DFT results

The removal of one surface atom as SiI(g) on initially unpassivated silicon (111), 2×2 adatom model with rest atoms, after adsorbing 1.3 iodine atoms per nm² (simulation cell with a 1.53 nm² cross-section parallel to the surface) was studied in rev-vdW-DF2//r2SCAN+rVV10 (remark: not checked against measurements; a rebuilt layer, which a real surface needn't reach; an upper bound; its electronic state is in doubt), where its energy of removal at the most favourable site found, using surface ligands where any are needed equals 6.03 eV.